First-principles data

Formula; Space group; System; Functional; Remark; Result
AlBNP; Pmm2; ε_biax = -2% in the (010) plane; r2SCAN meta-GGA; doubtful; energy relative to the unstrained cell 6.847 meV/atom
Cd3Hg2Zn3S8; P3m1; -2% biaxial strain in the (0001) plane; PET-MAD-S 1.6+D3(BJ) (machine-learned potential); -; "energy relative to the unstrained cell 5.794 meV/atom; mean in-plane stress, positive in tension -2.062 GPa"
AgAl₂LiSe₄; I-42m; +1.8% [110]/[001] shear strain; r2SCAN meta-GGA; -; "energy relative to the unstrained cell 0.482 meV/atom; shear stress 0.362 GPa"
GeNiPd; P4/nmm; ε = +1% along [001], all other strain components zero; SevenNet-l3i5 (machine-learned potential); -; "energy relative to the unstrained cell 1.126 meV/atom; uniaxial stress, positive in tension 2.543 GPa"
RhTa₅; P4/mmm; ε_biax = +2% in the (001) plane; PET-OMat-S (machine-learned potential); -; "energy relative to the unstrained cell 11.10 meV/atom; mean in-plane stress, positive in tension 5.135 GPa"
MoN₂Zn; P6₃mc; ε_biax = +2% in the (10-10) plane; HSE06 hybrid DFT; -; "energy relative to the unstrained cell 15.38 meV/atom; mean in-plane stress, positive in tension 11.43 GPa"
BiInO₄; Cmmm; ε_biax = -0.75% in the (001) plane; DFT (PBEsol); -; "energy relative to the unstrained cell 1.006 meV/atom; mean in-plane stress, positive in tension -1.614 GPa"
ordered ZnS₀.₂Se₀.₈; R3m; ε_biax = +1.2% in the (11-20) plane; Stillinger-Weber (force field); -; "energy relative to the unstrained cell 2.350 meV/atom; mean in-plane stress, positive in tension 1.414 GPa"
AsBeLi; P4/nmm; (100) plane strained biaxially by +3%, remaining dimensions unchanged; DFT (PBEsol); -; "energy relative to the unstrained cell 10.75 meV/atom; mean in-plane stress, positive in tension 3.876 GPa"
GaAlAs2; P3m1; +1.5% biaxial strain in the (0001) plane; optPBE-vdW; -; "energy relative to the unstrained cell 4.688 meV/atom; mean in-plane stress, positive in tension 2.113 GPa"
Cu2InGaS4; I-4; +3.6% shear strain between [001] and [110]; DFT (PBEsol); -; "energy relative to the unstrained cell 3.504 meV/atom; shear stress 1.599 GPa"
molybdenum triboride; R-3m; ε_biax = +0.8% in the (0001) plane; CHGNet 0.3.0 (machine-learned potential); -; "energy relative to the unstrained cell 1.108 meV/atom; mean in-plane stress, positive in tension 2.623 GPa"
MgCd3Zn2Se6; P3m1; +2.4% biaxial strain in the (11-20) plane, other dimensions held; r2SCAN meta-GGA; -; "energy relative to the unstrained cell 11.36 meV/atom; mean in-plane stress, positive in tension 2.734 GPa"
Sr2PtH4; I4/mmm; -2% biaxial strain in the (001) plane; DFT (PBEsol); -; "energy relative to the unstrained cell 3.911 meV/atom; mean in-plane stress, positive in tension -2.138 GPa"
ordered Ga₀.₂Al₀.₈N; I4/m; under uniaxial strain of +1.5% in the [001] direction; r2SCAN meta-GGA; -; "energy relative to the unstrained cell 1.842 meV/atom; uniaxial stress, positive in tension 4.723 GPa"
Sn3TeSe8; R-3m; +0.75% shear strain between [11-20] and [0001]; HSE06+D3(BJ); -; "energy relative to the unstrained cell 0.056 meV/atom; shear stress 0.096 GPa"
tellurium trioxide; R-3c; (0001) plane strained biaxially by +2.4%, remaining dimensions unchanged; r2SCAN meta-GGA; -; "energy relative to the unstrained cell 7.370 meV/atom; mean in-plane stress, positive in tension 4.605 GPa"
Si; Ia-3; +2.4% uniaxial strain along [111], other dimensions held; PET-MAD-S 1.6 (machine-learned potential); -; "energy relative to the unstrained cell 5.715 meV/atom; uniaxial stress, positive in tension 4.045 GPa"
monoclinic As2Se3; P21/c; +2.25% biaxial strain in the (010) plane, other dimensions held; r²SCAN+D3(BJ); -; "energy relative to the unstrained cell 6.115 meV/atom; mean in-plane stress, positive in tension 1.566 GPa"
Mg₂O₃Zn; Immm; +1.2% [010]/[100] shear strain; PET-MAD-S 1.6 (machine-learned potential); -; "energy relative to the unstrained cell 0.568 meV/atom; shear stress 1.591 GPa"
Pb₃Se₄Sn₂Te; R3m; +6.75% [0001]/[1-100] shear strain; DFT (PBEsol); -; "energy relative to the unstrained cell 20.17 meV/atom; shear stress 3.293 GPa"
As₂Ca₂Sr; P-3m1; (0001) plane strained biaxially by +2.4%, remaining dimensions unchanged; r2SCAN meta-GGA; -; "energy relative to the unstrained cell 11.08 meV/atom; mean in-plane stress, positive in tension 2.300 GPa"
HfMg₂N₄Ti; P2/m; under uniaxial strain of +0.5% in the [001] direction; PET-OMAD-S (machine-learned potential); -; "energy relative to the unstrained cell 0.337 meV/atom; uniaxial stress, positive in tension 2.052 GPa"
Pt; Fm-3m; +1% uniaxial strain along [111]; GFN1-xTB (tight binding); -; "energy relative to the unstrained cell -0.645 meV/atom; uniaxial stress, positive in tension -0.842 GPa"